Computed values

Q: What does WC give for Ag1 Au3 Sb1 Sn1 [Pmm2] (remark: doubtful: it includes the strain energy of another functional's geometry)?
A: The Ag4SnSb–Au4SnSb mixing energy (P4mm endmembers as reference) is -62.42 meV per atom.